DFT (PBEsol) gives Li₂S₃ [Cmc2₁, No. 36] an atomic volume of 18.2 Å^3/atom.
DFT (PBE) gives Hf_{Ti} in TiNbGe₄ [C2, No. 5] (1 out of 5) a substitution energy E_sub of -0.07 eV.